First-principles data

At the DD-RSH-CAM level, monoclinic C₆H₁₂ (space group No. 14) shows a calculated bandgap of 10.66 eV.

According to HSE06, Ag4Au4Al (space group Cm) (+1% biaxial strain in the (001) plane) has a calculated bandgap of 0.00 eV.